DFT results

[r²SCAN+rVV10 shifted to the HSE06 gap] Rb2OsBr4Cl2 (space group C2/m): refractive index in the long-wavelength limit = 2.01, ion-clamped dielectric constant = 4.05, optical constant n at 589 nm = 2.18, optical anisotropy Δn in the long-wavelength limit = 0.035, Δn at 589 nm = 0.217, photon energy hν at the 1 per micron onset of direct absorption = 2.04 eV
[r²SCAN shifted to the HSE06 gap] BiCuMo2O8 (space group P1): refractive index in the long-wavelength limit = 2.63, ion-clamped dielectric constant = 6.93, optical constant n at 589 nm = 3.36, optical anisotropy Δn in the long-wavelength limit = 0.531, Δn at 589 nm = 1.210, photon energy hν at the 1 per micron onset of direct absorption = 2.05 eV
[r²SCAN shifted to the HSE06 gap] Rb2BaThO4 (space group P2/m): refractive index in the long-wavelength limit = 1.82, ion-clamped dielectric constant = 3.33, optical constant n at 589 nm = 1.86, optical anisotropy Δn in the long-wavelength limit = 0.081, Δn at 589 nm = 0.090, Abbe number = 36
[r²SCAN+rVV10 shifted to the HSE06 gap] AgInSe2 (space group Pna21): refractive index in the long-wavelength limit = 2.71, ion-clamped dielectric constant = 7.33, optical constant n at 589 nm = 2.82, optical anisotropy Δn in the long-wavelength limit = 0.014, Δn at 589 nm = 0.050, photon energy hν at the 1 per micron onset of direct absorption = 1.12 eV [experimental value: AgInSe2 (I-42d): electronic permittivity = 7.2 (298 K), size of the birefringence = 0.003 (ne > no); AgInSe2 (chalcopyrite, I-42d): refractive index = 2.62 (at 10600 nm)]
[r²SCAN+rVV10 shifted to the HSE06 gap] C20H24Cl2N8Ru (space group I4): refractive index in the long-wavelength limit = 1.88, ion-clamped dielectric constant = 3.52, optical constant n at 589 nm = 2.00, optical anisotropy Δn in the long-wavelength limit = 0.216, Δn at 589 nm = 0.346, Abbe number = 5.6
[r²SCAN+rVV10 shifted to the HSE06 gap] SrAl2Cl8 (space group P2/c): refractive index in the long-wavelength limit = 1.66, ion-clamped dielectric constant = 2.75, optical constant n at 589 nm = 1.68, optical anisotropy Δn in the long-wavelength limit = 0.018, Δn at 589 nm = 0.019, Abbe number = 51
[r²SCAN+rVV10 shifted to the HSE06 gap] Ag2CdSnSe2S2 (space group C2): refractive index in the long-wavelength limit = 2.69, ion-clamped dielectric constant = 7.23, optical constant n at 589 nm = 2.81, optical anisotropy Δn in the long-wavelength limit = 0.098, Δn at 589 nm = 0.267, photon energy hν at the 1 per micron onset of direct absorption = 1.05 eV
[r²SCAN+rVV10 shifted to the HSE06 gap] Ba3ScP3 (space group Pnma): refractive index in the long-wavelength limit = 2.77, ion-clamped dielectric constant = 7.69, optical constant n at 589 nm = 3.58, optical anisotropy Δn in the long-wavelength limit = 0.047, Δn at 589 nm = 0.201, photon energy hν at the 1 per micron onset of direct absorption = 1.77 eV
[r²SCAN+rVV10 shifted to the HSE06 gap] SmSI (space group R-3m): refractive index in the long-wavelength limit = 2.25, ion-clamped dielectric constant = 5.07, optical constant n at 589 nm = 2.36, optical anisotropy Δn in the long-wavelength limit = 0.051, Δn at 589 nm = 0.063, Abbe number = 16
[r²SCAN+rVV10 shifted to the HSE06 gap] Tl2ZnGeS4 (space group I-42m): refractive index in the long-wavelength limit = 2.73, ion-clamped dielectric constant = 7.43, optical constant n at 589 nm = 3.02, optical anisotropy Δn in the long-wavelength limit = 0.229, Δn at 589 nm = 0.282, photon energy hν at the 1 per micron onset of direct absorption = 2.45 eV
[r²SCAN+U shifted to the HSE06 gap] Na3Li3CoCl8 (space group R-3m): refractive index in the long-wavelength limit = 1.66, ion-clamped dielectric constant = 2.75, optical constant n at 589 nm = 1.68, optical anisotropy Δn in the long-wavelength limit = 0.004, Δn at 589 nm = 0.004, Abbe number = 48
[r²SCAN+rVV10 shifted to the HSE06 gap] LaY2ScS6 (space group R3): refractive index in the long-wavelength limit = 2.40, ion-clamped dielectric constant = 5.77, optical constant n at 589 nm = 2.55, optical anisotropy Δn in the long-wavelength limit = 0.033, Δn at 589 nm = 0.035, Abbe number = 12
[r²SCAN+rVV10 shifted to the HSE06 gap] Lu2GeBr2 (space group R-3m): refractive index in the long-wavelength limit = 3.28, ion-clamped dielectric constant = 10.8, optical constant n at 589 nm = 2.61, optical anisotropy Δn in the long-wavelength limit = 0.912, Δn at 589 nm = 0.586, photon energy hν at the 1 per micron onset of direct absorption = 1.10 eV
[r²SCAN+rVV10 shifted to the HSE06 gap] TlInCl2 (space group P4mm): refractive index in the long-wavelength limit = 2.28, ion-clamped dielectric constant = 5.22, optical constant n at 589 nm = 2.47, optical anisotropy Δn in the long-wavelength limit = 0.008, Δn at 589 nm = 0.008, Abbe number = 6.8
[r²SCAN+U shifted to the HSE06 gap] Ba3Ni6V2O8(AsO4)4 (space group P1): refractive index in the long-wavelength limit = 1.92, ion-clamped dielectric constant = 3.69, optical constant n at 589 nm = 1.96, optical anisotropy Δn in the long-wavelength limit = 0.007, Δn at 589 nm = 0.009, Abbe number = 32
[r²SCAN+rVV10 shifted to the HSE06 gap] BaBiTe2F (space group P4/nmm): refractive index in the long-wavelength limit = 4.39, ion-clamped dielectric constant = 19.3, optical anisotropy Δn in the long-wavelength limit = 1.717, Δn at 589 nm = 1.412, photon energy hν at the 1 per micron onset of direct absorption = 1.10 eV, calculated onset–gap separation (E_onset − E_gap) = 0.18 eV